crystal & system & functional & remark & dopant solution energy per Ce atom, fluorite CeO$_2$ consumed and monoclinic ZrO$_2$ released [eV per Ce] \\
\hline
a free-standing (-111) film of 6 cation layers cut from monoclinic (P21/c) ZrO2 & bare, doped with 1 Ce for Zr per 44 Å² cell, dopants in the outermost cation layer & one-shot HSE06 on r2SCAN+rVV10 orbitals and geometries & not checked against measurements & -0.209 \\